First-principles data

HfSiO4 (space group I41/amd), Si on Hf's site next to Si on Hf's site, charge +1, spin 1/2, about C1 symmetry, nucleus: Hf with 8 O at 1.98 to 2.35 Å, 2.35 Å from the atom with the most spin
functional: r2SCAN on HSE06 geometries
remark: the isotropic part lacks core polarization
isotropic hyperfine coupling constant of ¹⁷⁷Hf: -11.8 MHz
¹⁷⁷Hf dipolar HFC A_dip (A∥ = A_iso + 2A_dip): -0.49 MHz